Relaxed structures from a DFT study of these cases:
- an N vacancy with added H near the interface of pseudomorphic Al0.25Ga0.75N on GaN(0001)
- an N vacancy near the interface of pseudomorphic Al0.25Ga0.75N on GaN(0001)

They can include metastable forms and reference structures, such as a clean host or a free molecule. Learned potentials proposed many of the starting structures, and made any amorphous part.

A periodic cell (Al20Ga140HN159, charge +1, net moment 1 μB), relaxed in r2SCAN:
320
Lattice="12.7344 0 0 0 11.0283 0 0 0 25.7721" pbc="T T T"
N 3.182 1.831 0.671
N 6.366 1.833 0.715
N 9.55 1.831 0.671
N 12.733 1.832 0.717
N 1.588 4.586 0.717
N 4.776 4.587 0.717
N 7.956 4.586 0.717
N 11.143 4.586 0.717
N 3.182 7.345 0.716
N 6.366 7.343 0.673
N 9.55 7.345 0.716
N 12.733 7.343 0.669
N 1.592 10.1 0.716
N 4.772 10.101 0.715
N 7.959 10.101 0.715
N 11.139 10.1 0.716
Ga 1.596 0.914 1.34
Ga 4.769 0.914 1.338
Ga 7.962 0.914 1.338
Ga 11.135 0.914 1.34
Ga 3.182 3.663 1.341
Ga 9.549 3.663 1.341
Ga 1.585 6.427 1.342
Ga 4.779 6.427 1.343
Ga 7.953 6.427 1.343
Ga 11.147 6.427 1.343
Ga 6.366 9.176 1.339
Ga 12.733 9.173 1.338
Ga 6.366 3.669 1.354
Ga 12.733 3.668 1.354
Ga 3.183 9.18 1.35
Ga 9.548 9.18 1.35
N 1.594 0.905 3.299
N 4.773 0.906 3.295
N 7.959 0.906 3.295
N 11.138 0.905 3.299
N 3.181 3.662 3.298
N 6.366 3.663 3.308
N 9.55 3.662 3.298
N 12.733 3.661 3.308
N 1.587 6.417 3.301
N 4.775 6.418 3.301
N 7.956 6.418 3.302
N 11.144 6.417 3.301
N 3.185 9.171 3.303
N 6.366 9.173 3.296
N 9.547 9.171 3.303
N 12.733 9.166 3.294
Ga 3.186 1.827 3.931
Ga 6.366 1.823 3.931
Ga 9.546 1.827 3.931
Ga 12.733 1.821 3.93
Ga 1.591 4.579 3.937
Ga 4.772 4.58 3.938
Ga 7.96 4.58 3.938
Ga 11.141 4.579 3.937
Ga 3.181 7.332 3.936
Ga 6.366 7.337 3.935
Ga 9.551 7.332 3.936
Ga 12.733 7.331 3.943
Ga 1.59 10.088 3.921
Ga 4.775 10.095 3.928
Ga 7.957 10.095 3.928
Ga 11.141 10.088 3.921
N -0.001 1.811 5.894
N 3.189 1.827 5.888
N 6.366 1.82 5.889
N 9.543 1.827 5.888
N 1.587 4.571 5.899
N 4.77 4.572 5.9
N 7.962 4.572 5.9
N 11.145 4.571 5.899
N -0.001 7.321 5.905
N 3.178 7.322 5.898
N 6.366 7.332 5.893
N 9.554 7.322 5.898
N 1.592 10.075 5.876
N 4.774 10.09 5.887
N 7.958 10.09 5.887
N 11.14 10.075 5.876
Ga 1.607 0.884 6.487
Ga 4.776 0.9 6.518
Ga 7.955 0.9 6.518
Ga 11.125 0.884 6.487
Ga 3.175 3.66 6.54
Ga 6.366 3.656 6.527
Ga 9.557 3.66 6.54
Ga 12.733 3.652 6.529
Ga 1.59 6.401 6.543
Ga 4.776 6.411 6.525
Ga 7.956 6.411 6.526
Ga 11.142 6.401 6.544
Ga 3.186 9.163 6.515
Ga 6.366 9.171 6.519
Ga 9.546 9.163 6.515
Ga 12.733 9.164 6.514
N 1.623 0.866 8.437
N 11.109 0.866 8.437
N 4.776 0.9 8.477
N 7.956 0.9 8.477
N 12.733 3.614 8.505
N 3.161 3.663 8.512
N 6.366 3.659 8.49
N 9.571 3.663 8.513
N 1.585 6.384 8.515
N 4.777 6.408 8.483
N 7.954 6.408 8.484
N 11.146 6.384 8.515
N 3.191 9.155 8.475
N 6.366 9.17 8.477
N 9.541 9.155 8.475
N 12.733 9.161 8.474
Ga 12.733 1.734 8.976
Ga 3.184 1.816 9.102
Ga 6.366 1.819 9.111
Ga 9.547 1.816 9.102
Ga 4.769 4.576 9.121
Ga 7.963 4.575 9.122
Ga -0.001 7.329 9.119
Ga 3.187 7.32 9.11
Ga 6.366 7.334 9.111
Ga 9.545 7.32 9.11
Ga 1.6 10.068 9.096
Ga 4.777 10.09 9.107
Ga 7.955 10.09 9.107
Ga 11.132 10.068 9.096
Ga 1.554 4.548 9.183
Ga 11.178 4.548 9.184
N 12.733 1.549 10.921
N 3.181 1.835 11.062
N 6.366 1.833 11.069
N 9.55 1.835 11.062
H 12.731 2.549 11.093
N 4.762 4.584 11.084
N 7.97 4.584 11.085
N -0.001 7.349 11.077
N 3.2 7.338 11.069
N 6.366 7.345 11.069
N 9.533 7.338 11.069
N 1.606 10.063 11.056
N 4.781 10.109 11.067
N 7.951 10.109 11.067
N 11.125 10.062 11.056
N 1.538 4.58 11.188
N 11.195 4.58 11.189
Ga 1.645 0.853 11.688
Ga 4.779 0.918 11.705
Ga 7.953 0.918 11.705
Ga 11.087 0.852 11.688
Ga 3.17 3.667 11.724
Ga 6.366 3.669 11.697
Ga 9.563 3.666 11.724
Ga 4.783 6.424 11.713
Ga 7.949 6.423 11.713
Ga 1.607 6.471 11.713
Ga 11.126 6.47 11.713
Ga 3.202 9.176 11.693
Ga 6.366 9.185 11.707
Ga 9.529 9.175 11.693
Ga 12.733 9.185 11.702
Ga 0 4.042 12.342
N 1.644 0.928 13.64
N 11.085 0.925 13.64
N 6.365 3.69 13.647
N 3.198 9.22 13.641
N 9.533 9.217 13.641
N 4.743 0.964 13.666
N 7.987 0.963 13.666
N 3.156 3.666 13.688
N 9.575 3.665 13.688
N 1.584 6.545 13.678
N 4.809 6.464 13.675
N 7.922 6.463 13.675
N 11.149 6.542 13.679
N 6.365 9.171 13.67
N 12.732 9.186 13.664
Ga 12.731 1.816 14.165
Al 3.181 1.853 14.276
Ga 6.365 1.855 14.292
Al 9.55 1.851 14.277
Ga 4.784 4.616 14.297
Ga 7.946 4.615 14.297
Ga 1.657 4.731 14.324
Ga 11.072 4.729 14.327
Al -0.001 7.404 14.287
Ga 3.22 7.405 14.304
Al 6.366 7.371 14.28
Ga 9.511 7.403 14.304
Ga 1.599 10.11 14.289
Ga 4.782 10.138 14.289
Ga 7.949 10.137 14.289
Ga 11.131 10.108 14.289
N 12.732 1.918 16.147
N 3.182 1.856 16.162
N 6.365 1.891 16.244
N 9.548 1.856 16.163
N 1.555 4.607 16.234
N 4.804 4.595 16.246
N 7.926 4.595 16.246
N 11.175 4.607 16.235
N 6.365 7.369 16.171
N 12.733 7.379 16.173
N 1.621 10.113 16.238
N 4.744 10.111 16.242
N 7.986 10.111 16.242
N 11.109 10.112 16.239
N 3.187 7.411 16.252
N 9.544 7.411 16.252
Ga 1.59 0.95 16.825
Ga 11.14 0.949 16.825
Al 12.732 3.693 16.827
Ga 4.769 0.938 16.854
Ga 7.961 0.938 16.854
Ga 3.189 3.679 16.852
Al 6.365 3.69 16.852
Ga 9.54 3.679 16.853
Ga 1.583 6.478 16.865
Ga 4.784 6.456 16.862
Ga 7.947 6.455 16.862
Ga 11.147 6.478 16.866
Al 3.185 9.216 16.854
Ga 6.365 9.201 16.855
Al 9.545 9.216 16.854
Ga 12.732 9.212 16.858
N 6.365 3.689 18.738
N 12.732 3.688 18.713
N 3.181 9.207 18.739
N 9.55 9.206 18.739
N 1.616 0.957 18.781
N 4.739 0.952 18.804
N 7.991 0.952 18.805
N 11.115 0.957 18.782
N 3.178 3.653 18.799
N 9.552 3.653 18.799
N 1.556 6.466 18.807
N 4.806 6.465 18.81
N 7.924 6.465 18.81
N 11.174 6.467 18.808
N 6.365 9.165 18.807
N 12.732 9.167 18.805
Al 9.553 1.85 19.407
Al 3.178 1.85 19.406
Ga 6.365 1.857 19.417
Ga 12.732 1.86 19.41
Ga 1.581 4.603 19.413
Ga 4.779 4.604 19.418
Ga 7.951 4.604 19.418
Ga 11.149 4.603 19.413
Ga 3.184 7.375 19.42
Al 6.365 7.366 19.419
Ga 9.547 7.375 19.42
Al 12.733 7.368 19.418
Ga 1.595 10.125 19.412
Ga 4.768 10.12 19.418
Ga 7.962 10.12 19.418
Ga 11.136 10.124 19.412
N 3.179 1.845 21.293
N 9.552 1.845 21.293
N 6.366 7.359 21.303
N 12.733 7.36 21.301
N 6.365 1.882 21.369
N 12.733 1.884 21.362
N 1.555 4.582 21.364
N 4.805 4.582 21.369
N 7.925 4.582 21.369
N 11.176 4.582 21.364
N 3.181 7.397 21.371
N 9.55 7.397 21.371
N 1.623 10.1 21.365
N 4.741 10.097 21.37
N 7.99 10.097 21.37
N 11.108 10.1 21.365
Ga 1.596 0.93 21.977
Ga 4.766 0.93 21.976
Ga 7.965 0.93 21.976
Ga 11.135 0.93 21.977
Ga 3.18 3.673 21.976
Al 6.365 3.682 21.978
Ga 9.55 3.673 21.976
Al 12.732 3.682 21.977
Ga 1.583 6.443 21.978
Ga 4.78 6.443 21.98
Ga 7.951 6.443 21.98
Ga 11.148 6.443 21.978
Al 3.181 9.198 21.978
Ga 6.365 9.189 21.98
Al 9.55 9.198 21.978
Ga 12.732 9.191 21.977
N 1.624 0.94 23.93
N 4.738 0.94 23.93
N 7.993 0.94 23.93
N 11.107 0.939 23.93
N 3.181 3.635 23.93
N 9.55 3.635 23.93
N 6.365 3.676 23.868
N 12.733 3.676 23.867
N 1.555 6.452 23.93
N 4.808 6.453 23.933
N 7.923 6.453 23.933
N 11.176 6.452 23.93
N 6.365 9.149 23.933
N 12.733 9.15 23.93
N 3.181 9.19 23.868
N 9.55 9.19 23.868
Al 3.182 1.837 24.545
Ga 6.366 1.842 24.535
Al 9.55 1.837 24.545
Ga 12.733 1.842 24.537
Ga 1.586 4.592 24.537
Ga 4.777 4.592 24.537
Ga 7.954 4.592 24.537
Ga 11.145 4.592 24.537
Ga 3.182 7.355 24.537
Al 6.366 7.351 24.546
Ga 9.55 7.355 24.537
Al 12.733 7.35 24.544
Ga 1.594 10.106 24.536
Ga 4.769 10.106 24.535
Ga 7.962 10.107 24.535
Ga 11.137 10.106 24.536

A periodic cell (Al20Ga140HN159), relaxed in r2SCAN:
320
Lattice="12.7344 0 0 0 11.0283 0 0 0 25.7721" pbc="T T T"
N -0.001 1.838 0.717
N 3.186 1.836 0.671
N 6.37 1.838 0.717
N 9.55 1.836 0.672
N 1.592 4.593 0.717
N 4.78 4.593 0.717
N 7.959 4.594 0.717
N 11.144 4.593 0.717
N 0 7.352 0.673
N 3.186 7.354 0.717
N 6.37 7.353 0.671
N 9.55 7.354 0.717
N 1.594 10.107 0.716
N 4.777 10.107 0.716
N 7.961 10.107 0.717
N 11.14 10.107 0.717
Ga 1.597 0.921 1.337
Ga 4.774 0.92 1.338
Ga 7.966 0.92 1.342
Ga 11.137 0.921 1.34
Ga 0.001 3.675 1.35
Ga 3.186 3.669 1.337
Ga 9.551 3.668 1.34
Ga 1.588 6.437 1.338
Ga 4.784 6.437 1.337
Ga 7.955 6.436 1.341
Ga 11.147 6.435 1.338
Ga 0 9.185 1.338
Ga 3.186 9.191 1.349
Ga 6.37 9.184 1.342
Ga 6.371 3.674 1.351
Ga 9.551 9.19 1.354
N 1.598 0.922 3.289
N 4.783 0.921 3.291
N 7.967 0.92 3.296
N 11.144 0.922 3.294
N 0.006 3.678 3.299
N 3.193 3.675 3.291
N 6.378 3.676 3.299
N 9.557 3.674 3.293
N 1.596 6.44 3.292
N 4.787 6.439 3.289
N 7.964 6.436 3.294
N 11.147 6.437 3.291
N 0.004 9.194 3.291
N 3.191 9.197 3.297
N 6.375 9.19 3.296
N 9.556 9.192 3.304
Ga 0.005 1.838 3.925
Ga 3.191 1.835 3.923
Ga 6.375 1.839 3.93
Ga 9.556 1.84 3.936
Ga 1.601 4.599 3.921
Ga 4.788 4.6 3.92
Ga 7.969 4.598 3.931
Ga 11.147 4.598 3.925
Ga 0.002 7.358 3.924
Ga 3.195 7.358 3.92
Ga 6.377 7.355 3.935
Ga 9.556 7.354 3.932
Ga 1.596 10.112 3.926
Ga 4.785 10.112 3.93
Ga 7.965 10.112 3.936
Ga 11.148 10.113 3.932
N 0.009 1.84 5.878
N 3.196 1.832 5.872
N 6.381 1.841 5.884
N 9.56 1.842 5.888
N 1.61 4.604 5.875
N 4.8 4.604 5.87
N 7.976 4.602 5.885
N 11.152 4.601 5.878
N 0.002 7.365 5.873
N 3.204 7.367 5.87
N 6.384 7.358 5.887
N 9.56 7.358 5.886
N 1.6 10.114 5.879
N 4.79 10.114 5.884
N 7.97 10.113 5.891
N 11.149 10.116 5.887
Ga 1.601 0.923 6.512
Ga 4.79 0.922 6.518
Ga 7.97 0.922 6.528
Ga 11.151 0.924 6.522
Ga 0.011 3.681 6.5
Ga 3.213 3.674 6.482
Ga 6.387 3.68 6.517
Ga 9.563 3.68 6.521
Ga 4.79 6.441 6.51
Ga 7.973 6.437 6.527
Ga 11.151 6.439 6.514
Ga 1.604 6.459 6.482
Ga 0.008 9.201 6.521
Ga 3.195 9.203 6.517
Ga 6.379 9.195 6.526
Ga 9.561 9.194 6.53
N 3.237 3.666 8.422
N 1.608 6.484 8.423
N 1.6 0.927 8.465
N 4.794 0.923 8.472
N 7.972 0.921 8.482
N 11.153 0.928 8.476
N 0.027 3.69 8.453
N 6.398 3.679 8.472
N 9.571 3.679 8.474
N 4.793 6.444 8.463
N 7.978 6.437 8.483
N 11.154 6.438 8.467
N 0.009 9.208 8.475
N 3.195 9.215 8.473
N 6.38 9.195 8.481
N 9.564 9.192 8.488
Ga 1.655 4.632 8.979
Ga 3.195 1.837 9.088
Ga 6.381 1.842 9.117
Ga 9.562 1.843 9.119
Ga 0.012 1.851 9.097
Ga 4.806 4.605 9.087
Ga 7.984 4.599 9.12
Ga 11.164 4.6 9.096
Ga 0.006 7.366 9.09
Ga 3.206 7.375 9.087
Ga 6.385 7.357 9.114
Ga 9.57 7.351 9.128
Ga 1.598 10.125 9.122
Ga 4.791 10.119 9.118
Ga 7.971 10.112 9.123
Ga 11.153 10.121 9.123
N 1.747 4.686 10.876
N 3.184 1.832 11.043
N 4.833 4.613 11.043
N 3.224 7.4 11.044
N 12.731 7.364 11.045
N 6.374 1.838 11.075
N 9.554 1.837 11.07
N 0 1.869 11.058
N 7.994 4.595 11.076
N 11.175 4.583 11.056
N 9.58 7.337 11.088
N 6.388 7.356 11.067
N 1.586 10.138 11.084
N 4.79 10.123 11.075
N 7.969 10.105 11.08
N 11.151 10.123 11.079
Ga 0.12 3.746 11.564
Ga 3.253 3.674 11.607
Ga 1.624 6.498 11.607
Ga 4.774 0.928 11.713
Ga 7.966 0.915 11.717
Ga 11.149 0.936 11.725
Ga 1.572 0.956 11.735
Ga 6.399 3.678 11.704
Ga 9.581 3.669 11.724
Ga 4.792 6.446 11.699
Ga 7.975 6.431 11.718
Ga 11.171 6.401 11.737
Ga 0 9.195 11.717
Ga 3.187 9.223 11.705
Ga 6.373 9.19 11.715
Ga 9.565 9.181 11.711
Ga 1.35 4.462 13.458
N 3.142 3.645 13.61
N 1.548 6.422 13.609
N 4.695 0.939 13.675
N 7.957 0.912 13.679
N 11.071 0.908 13.679
N 1.518 1.012 13.7
N 9.516 3.61 13.678
N 6.332 3.671 13.653
N 11.2 6.32 13.701
N 7.919 6.435 13.678
N 4.788 6.451 13.663
N 6.346 9.145 13.675
N 9.549 9.141 13.659
N 12.717 9.121 13.678
N 3.143 9.197 13.655
Ga 6.334 1.828 14.288
Al 9.516 1.812 14.285
Al 3.123 1.858 14.271
Ga 4.722 4.596 14.277
Ga 7.941 4.58 14.293
Ga 3.151 7.331 14.276
Al 6.356 7.341 14.276
Ga 9.571 7.285 14.295
Al 12.729 7.298 14.273
Ga 1.543 10.143 14.291
Ga 4.748 10.105 14.287
Ga 7.951 10.079 14.29
Ga 11.13 10.088 14.294
Ga 12.576 1.994 14.384
Ga 11.207 4.375 14.383
H 1.664 4.633 15.452
N 3.158 1.836 16.175
N 9.527 1.821 16.185
N 6.344 1.862 16.248
N 4.777 4.565 16.242
N 6.349 7.337 16.172
N 12.724 7.333 16.177
N 3.161 7.374 16.241
N 1.605 10.084 16.249
N 4.727 10.081 16.245
N 7.973 10.074 16.249
N 12.708 1.837 16.347
N 7.903 4.563 16.252
N 11.132 4.569 16.346
N 9.539 7.368 16.252
N 11.092 10.071 16.254
N 1.543 4.567 16.457
Ga 4.748 0.91 16.849
Al 6.346 3.666 16.845
Al 3.166 9.183 16.841
Al 9.532 9.17 16.849
Ga 1.58 0.906 16.874
Ga 7.941 0.906 16.854
Ga 11.101 0.891 16.885
Ga 3.21 3.629 16.914
Ga 9.51 3.65 16.883
Al 12.666 3.634 16.921
Ga 4.763 6.426 16.852
Ga 7.938 6.422 16.854
Ga 11.131 6.427 16.875
Ga 1.568 6.481 16.913
Ga 6.349 9.17 16.85
Ga 12.716 9.174 16.854
N 6.348 3.667 18.74
N 3.17 9.178 18.737
N 9.534 9.177 18.743
N 1.618 0.925 18.834
N 4.726 0.928 18.81
N 7.973 0.926 18.813
N 11.085 0.921 18.838
N 9.526 3.622 18.837
N 12.719 3.665 18.797
N 4.793 6.442 18.811
N 7.911 6.441 18.813
N 11.164 6.45 18.834
N 6.351 9.141 18.808
N 12.721 9.142 18.815
N 3.177 3.623 18.851
N 1.546 6.452 18.85
Al 3.173 1.82 19.438
Ga 6.351 1.835 19.416
Al 9.529 1.823 19.432
Ga 12.719 1.823 19.434
Ga 1.574 4.584 19.445
Ga 4.775 4.586 19.433
Ga 7.933 4.582 19.424
Ga 11.125 4.586 19.434
Al 6.354 7.343 19.414
Ga 9.534 7.35 19.424
Al 12.717 7.35 19.439
Ga 3.179 7.356 19.432
Ga 1.586 10.092 19.423
Ga 4.756 10.096 19.414
Ga 7.949 10.095 19.416
Ga 11.12 10.089 19.426
N 3.176 1.829 21.321
N 9.538 1.829 21.317
N 6.357 7.345 21.303
N 12.724 7.347 21.322
N 6.356 1.87 21.375
N 12.724 1.864 21.389
N 1.552 4.57 21.394
N 4.801 4.571 21.385
N 7.913 4.57 21.38
N 11.162 4.57 21.39
N 3.178 7.385 21.385
N 9.538 7.383 21.38
N 1.616 10.08 21.381
N 4.733 10.083 21.372
N 7.982 10.082 21.374
N 11.099 10.079 21.382
Ga 1.589 0.913 21.987
Ga 4.763 0.913 21.984
Ga 7.953 0.914 21.982
Ga 11.124 0.913 21.985
Ga 3.178 3.661 21.989
Al 6.359 3.668 21.986
Ga 9.538 3.661 21.985
Al 12.723 3.668 21.986
Ga 1.578 6.433 21.989
Ga 4.776 6.432 21.986
Ga 7.941 6.43 21.982
Ga 11.136 6.431 21.988
Al 3.177 9.185 21.985
Ga 6.358 9.175 21.977
Al 9.539 9.182 21.983
Ga 12.725 9.177 21.988
N 1.623 0.934 23.94
N 4.738 0.933 23.937
N 7.988 0.933 23.936
N 11.102 0.934 23.939
N 3.18 3.632 23.941
N 9.544 3.631 23.939
N 6.363 3.67 23.875
N 12.729 3.672 23.877
N 4.807 6.45 23.939
N 7.919 6.449 23.936
N 11.172 6.45 23.941
N 1.553 6.45 23.942
N 6.363 9.145 23.933
N 12.729 9.147 23.941
N 3.18 9.187 23.875
N 9.545 9.186 23.874
Al 3.181 1.833 24.547
Ga 6.364 1.837 24.539
Al 9.545 1.833 24.547
Ga 12.729 1.838 24.538
Ga 1.584 4.589 24.539
Ga 4.777 4.589 24.54
Ga 7.951 4.589 24.539
Ga 11.141 4.589 24.539
Al 6.365 7.349 24.547
Al 12.73 7.349 24.549
Ga 3.181 7.354 24.539
Ga 9.545 7.353 24.539
Ga 1.592 10.103 24.539
Ga 4.77 10.102 24.538
Ga 7.958 10.103 24.538
Ga 11.133 10.103 24.54

A periodic cell (Al20Ga140HN159), relaxed in r2SCAN:
320
Lattice="12.7344 0 0 0 11.0283 0 0 0 25.7721" pbc="T T T"
N 3.182 1.84 0.666
N 6.366 1.842 0.712
N 9.549 1.84 0.666
N 12.732 1.842 0.71
N 1.588 4.596 0.711
N 4.776 4.596 0.711
N 7.956 4.596 0.711
N 11.143 4.596 0.711
N 3.182 7.356 0.711
N 6.366 7.354 0.664
N 9.549 7.356 0.711
N 12.732 7.354 0.667
N 1.591 10.111 0.71
N 4.772 10.111 0.711
N 7.959 10.11 0.713
N 11.139 10.11 0.712
Ga 1.595 0.925 1.335
Ga 4.768 0.925 1.337
Ga 7.963 0.925 1.337
Ga 11.136 0.925 1.336
Ga 3.182 3.673 1.336
Ga 6.366 3.679 1.348
Ga 9.549 3.672 1.337
Ga 12.733 3.679 1.348
Ga 1.585 6.439 1.336
Ga 4.779 6.439 1.335
Ga 7.952 6.439 1.336
Ga 11.146 6.438 1.336
Ga 3.181 9.194 1.347
Ga 6.365 9.187 1.335
Ga 9.549 9.193 1.349
Ga 12.732 9.188 1.337
N 1.591 0.933 3.29
N 4.772 0.932 3.292
N 7.961 0.933 3.293
N 11.14 0.933 3.292
N -0.001 3.688 3.299
N 3.183 3.685 3.292
N 6.368 3.687 3.299
N 9.551 3.684 3.293
N 1.589 6.446 3.292
N 4.777 6.446 3.289
N 7.957 6.445 3.292
N 11.143 6.445 3.291
N -0.001 9.202 3.292
N 3.182 9.204 3.298
N 6.366 9.2 3.291
N 9.55 9.202 3.3
Ga -0.001 1.85 3.931
Ga 3.181 1.849 3.934
Ga 6.366 1.849 3.93
Ga 9.552 1.85 3.937
Ga 1.592 4.607 3.928
Ga 4.775 4.608 3.927
Ga 7.961 4.606 3.93
Ga 11.142 4.607 3.93
Ga 3.184 7.366 3.925
Ga 6.367 7.364 3.93
Ga 9.55 7.363 3.929
Ga 12.733 7.366 3.93
Ga 1.59 10.126 3.93
Ga 4.775 10.123 3.929
Ga 7.957 10.122 3.928
Ga 11.143 10.125 3.931
N -0.001 1.861 5.886
N 3.18 1.855 5.888
N 6.367 1.857 5.885
N 9.554 1.858 5.893
N 1.594 4.616 5.883
N 4.779 4.615 5.881
N 7.964 4.612 5.885
N 11.144 4.616 5.885
N 3.187 7.378 5.879
N 6.369 7.372 5.883
N 9.552 7.372 5.885
N 12.733 7.376 5.883
N 1.591 10.138 5.886
N 4.776 10.131 5.883
N 7.957 10.131 5.883
N 11.143 10.137 5.887
Ga 1.585 0.947 6.535
Ga 4.774 0.94 6.523
Ga 7.959 0.94 6.523
Ga 11.149 0.946 6.535
Ga 0.002 3.698 6.523
Ga 3.188 3.695 6.516
Ga 6.37 3.696 6.521
Ga 9.556 3.697 6.529
Ga 1.595 6.459 6.508
Ga 4.776 6.454 6.517
Ga 7.959 6.451 6.517
Ga 11.144 6.453 6.521
Ga 0.001 9.217 6.517
Ga 3.182 9.216 6.52
Ga 6.366 9.211 6.519
Ga 9.55 9.214 6.515
N 4.771 0.947 8.477
N 7.958 0.946 8.477
N 1.575 0.963 8.495
N 11.155 0.958 8.496
N 0.007 3.713 8.479
N 3.194 3.7 8.466
N 6.374 3.702 8.477
N 9.563 3.703 8.486
N 1.599 6.473 8.456
N 4.776 6.46 8.47
N 7.957 6.454 8.47
N 11.145 6.461 8.478
N 0.003 9.229 8.468
N 3.179 9.23 8.477
N 6.364 9.215 8.473
N 9.55 9.223 8.469
Ga 3.179 1.867 9.117
Ga 6.364 1.863 9.114
Ga 9.551 1.862 9.119
Ga 1.608 4.636 9.086
Ga 4.78 4.622 9.109
Ga 7.968 4.618 9.116
Ga 11.157 4.624 9.128
Ga 0.009 7.391 9.088
Ga 3.189 7.388 9.102
Ga 6.368 7.377 9.107
Ga 9.545 7.383 9.094
Ga 4.776 10.139 9.114
Ga 7.954 10.136 9.109
Ga 11.145 10.14 9.109
Ga 1.587 10.152 9.12
Ga 12.731 1.899 9.167
N 1.65 4.672 11.018
N 0.012 7.403 11.036
N 9.535 7.387 11.044
N 3.169 1.868 11.071
N 6.357 1.862 11.07
N 9.545 1.857 11.069
N 4.79 4.625 11.064
N 7.978 4.613 11.074
N 11.161 4.644 11.098
N 3.2 7.405 11.055
N 6.371 7.375 11.06
N 4.777 10.145 11.069
N 7.945 10.136 11.063
N 11.141 10.136 11.059
N 1.581 10.17 11.08
N 12.716 1.948 11.154
Ga 11.144 6.501 11.637
Ga 7.947 0.942 11.705
Ga 11.134 0.939 11.725
Ga 1.562 0.983 11.741
Ga 4.76 0.951 11.713
Ga 3.196 3.708 11.693
Ga 6.377 3.7 11.7
Ga 9.574 3.692 11.713
Ga 1.609 6.497 11.68
Ga 4.777 6.463 11.698
Ga 7.959 6.451 11.698
Ga -0.001 9.231 11.703
Ga 3.179 9.239 11.697
Ga 6.359 9.21 11.706
Ga 9.538 9.222 11.687
Ga 0.074 3.84 11.826
N 6.366 3.687 13.649
N 1.58 6.529 13.637
N 11.161 6.684 13.592
N 3.17 9.229 13.645
N 9.489 9.181 13.633
N 11.015 0.79 13.659
N 7.929 0.923 13.666
N 1.544 0.992 13.707
N 4.702 0.958 13.673
N 9.56 3.582 13.664
N 3.155 3.661 13.652
N 7.915 6.434 13.661
N 4.797 6.46 13.658
N 0.003 9.188 13.663
N 6.339 9.15 13.667
H 11.124 5.722 13.914
Ga 1.49 4.629 14.129
Ga 6.331 1.849 14.286
Al 9.505 1.754 14.271
Al 3.135 1.863 14.283
Ga 4.757 4.605 14.277
Ga 7.987 4.58 14.287
Al 6.354 7.345 14.268
Al 0.048 7.417 14.266
Ga 3.195 7.383 14.28
Ga 9.476 7.386 14.291
Ga 11.099 10.031 14.294
Ga 1.579 10.141 14.297
Ga 4.76 10.128 14.288
Ga 7.92 10.106 14.287
Ga 12.586 1.726 14.414
Ga 11.384 3.757 14.412
N 12.73 7.33 16.149
N 3.17 1.814 16.175
N 9.541 1.795 16.172
N 6.355 1.856 16.243
N 1.518 4.532 16.153
N 11.195 4.515 16.231
N 4.794 4.56 16.233
N 7.928 4.55 16.241
N 6.362 7.331 16.163
N 3.178 7.363 16.236
N 9.54 7.354 16.235
N 1.622 10.053 16.25
N 4.735 10.075 16.245
N 7.978 10.066 16.245
N 11.093 10.038 16.253
N 0.008 1.754 16.38
Ga 9.543 3.634 16.847
Ga 3.157 3.654 16.812
Al 6.356 3.657 16.837
Ga 1.574 6.391 16.81
Ga 4.774 6.416 16.843
Ga 7.942 6.408 16.847
Ga 11.149 6.389 16.802
Al 3.18 9.16 16.846
Ga 6.355 9.162 16.849
Ga 1.619 0.863 16.898
Ga 4.759 0.908 16.85
Ga 7.946 0.897 16.854
Ga 11.108 0.857 16.895
Al 0.015 3.603 16.866
Al 9.534 9.154 16.853
Ga 12.727 9.155 16.856
N 0.005 3.645 18.75
N 6.361 3.656 18.73
N 3.18 9.164 18.736
N 9.54 9.161 18.741
N 1.637 0.901 18.846
N 4.738 0.919 18.807
N 7.982 0.916 18.809
N 11.09 0.9 18.841
N 3.172 3.62 18.782
N 9.547 3.611 18.802
N 1.554 6.42 18.777
N 4.804 6.431 18.799
N 7.918 6.428 18.802
N 11.171 6.42 18.774
N 6.359 9.131 18.805
N 12.729 9.125 18.809
Al 3.184 1.823 19.415
Ga 6.36 1.826 19.411
Al 9.539 1.814 19.421
Ga 12.732 1.808 19.413
Ga 1.585 4.57 19.412
Ga 4.772 4.571 19.399
Ga 7.947 4.569 19.407
Ga 11.147 4.567 19.403
Ga 3.175 7.332 19.4
Al 6.361 7.332 19.407
Ga 9.55 7.327 19.402
Al 12.729 7.32 19.393
Ga 1.596 10.072 19.426
Ga 4.763 10.086 19.411
Ga 7.956 10.083 19.414
Ga 11.128 10.069 19.425
N 3.183 1.829 21.303
N 9.543 1.824 21.306
N 6.363 7.337 21.296
N 12.73 7.331 21.286
N 6.363 1.862 21.368
N 12.73 1.857 21.372
N 1.557 4.561 21.367
N 4.803 4.561 21.36
N 7.922 4.561 21.364
N 11.171 4.559 21.362
N 3.178 7.373 21.36
N 9.549 7.371 21.361
N 1.62 10.069 21.379
N 4.737 10.076 21.368
N 7.987 10.075 21.37
N 11.105 10.068 21.378
Ga 1.596 0.908 21.971
Ga 4.766 0.909 21.974
Ga 7.959 0.908 21.976
Ga 11.131 0.906 21.974
Ga 3.181 3.657 21.975
Al 6.362 3.663 21.97
Ga 9.547 3.656 21.973
Al 12.731 3.66 21.97
Ga 1.581 6.422 21.97
Ga 4.777 6.422 21.967
Ga 7.949 6.422 21.969
Ga 11.146 6.42 21.969
Al 3.181 9.172 21.974
Ga 6.362 9.168 21.972
Al 9.545 9.171 21.974
Ga 12.73 9.16 21.974
N 1.625 0.932 23.928
N 4.738 0.932 23.929
N 7.99 0.932 23.931
N 11.104 0.931 23.93
N 3.181 3.63 23.93
N 9.548 3.63 23.928
N 6.364 3.67 23.863
N 12.731 3.669 23.863
N 1.553 6.447 23.927
N 4.807 6.446 23.924
N 7.921 6.446 23.925
N 11.175 6.446 23.926
N 6.364 9.143 23.928
N 12.731 9.14 23.93
N 3.182 9.181 23.866
N 9.546 9.181 23.866
Al 3.181 1.832 24.54
Ga 6.364 1.837 24.532
Al 9.548 1.832 24.54
Ga 12.732 1.836 24.53
Ga 1.584 4.587 24.531
Ga 4.777 4.588 24.531
Ga 7.952 4.587 24.53
Ga 11.144 4.586 24.531
Ga 3.181 7.349 24.531
Al 6.364 7.346 24.538
Ga 9.548 7.349 24.531
Al 12.731 7.345 24.541
Ga 1.593 10.1 24.53
Ga 4.769 10.101 24.532
Ga 7.96 10.1 24.532
Ga 11.135 10.099 24.531
